reaction NH$_3$* + F* → NH$_2$* + HF* on Al-terminated NiAl(100) | rev-vdW-DF2 (remark: a reactant or product has no intact minimum) | d(N–H) at the transition state for the bond being cleaved: 1.67 Å | transition-state H–F distance for the bond being formed: 0.98 Å | TS imaginary mode frequency with a frozen slab (absolute value): 156 cm⁻¹ | net adsorbate charge at the transition state from Bader analysis: -0.96 e | ZPE correction to the forward barrier: -0.07 eV
Langmuir–Hinshelwood reaction between NH$_2$* and O* giving NH* and OH* on Si-terminated HfSi(210) (axis convention b < c < a) | rev-vdW-DF2 | d(N–H) at the transition state for the bond being cleaved: 1.36 Å | transition-state H–O distance for the bond being formed: 1.18 Å | TS imaginary mode frequency with a frozen slab (absolute value): 1123 cm⁻¹ | net adsorbate charge at the transition state from Bader analysis: -2.19 e | ZPE correction to the forward barrier: -0.14 eV
reaction Hf(N(CH3)2)2(NH2)(Cp)* → Hf(N(CH3)2)2Cp(NH)* + H* on Hf/N-terminated HfN(100) | rev-vdW-DF2 (remark: the barrier may be too low, as DFT didn't follow the whole path) | d(N–H) at the transition state for the bond being cleaved: 1.33 Å | TS imaginary mode frequency with a frozen slab (absolute value): 1369 cm⁻¹ | net adsorbate charge at the transition state from Bader analysis: -1.04 e | ZPE correction to the forward barrier: -0.17 eV
elementary step NH$_3$* → NH$_2$* + H* on the Rh(111) surface precovered by 2.5 Me-amd nm⁻², 1.57 nm² cell, Me-amd: N,N'-dimethylacetamidinate | rev-vdW-DF2 | d(N–H) at the transition state for the bond being cleaved: 1.66 Å | TS imaginary mode frequency with a frozen slab (absolute value): 880 cm⁻¹ | net adsorbate charge at the transition state from Bader analysis: -0.22 e | ZPE correction to the forward barrier: -0.29 eV
surface reaction NH$_3$_ads → NH$_2$_ads + H_ads on Ru(0001) with 2.9 × 10¹⁴ cm⁻² of preadsorbed PF$_3$, slab area 1.02 × 10⁻¹⁴ cm² per cell | rev-vdW-DF2 | d(N–H) at the transition state for the bond being cleaved: 1.43 Å | TS imaginary mode frequency with a frozen slab (absolute value): 1200 cm⁻¹ | net adsorbate charge at the transition state from Bader analysis: -0.07 e | ZPE correction to the forward barrier: -0.18 eV